Simulation summary

| compound | symmetry | case | method | result |
|---|---|---|---|---|
| Ni | Fm3̄m | Au solute atom at the (111) surface, (332) vicinal, no reconstruction, step B (close-packed, triangular microfacet), 11.3 Å terraces, Au_ad on the terrace (fcc hollow), 1 Au/7.3 Å of step | r2SCAN+rVV10 on rescaled PBEsol geometries | magnetic moment of Au 0.1 μB |
| WSi₂ | I4/mmm | Au diffusing interstitially | r2SCAN meta-GGA | magnetic moment of Au (at the transition state) 0.0 μB; relaxation volume (at the transition state) 27.7 Å³; shortest Au-Si distance (at the transition state) 2.21 Å; shortest Au-W distance (at the transition state) 2.61 Å |